- individual W adatom on a one-atom-thick Ru overlayer lattice-matched to its W(110) substrate: DFT-PBEsol (remark: the adatom is metastable, as it's lower once it enters or rearranges the surface; the clean slab's structure differs between functionals; the added element's arrangement is assumed) energy change on exchange with a top-layer atom 0.127 eV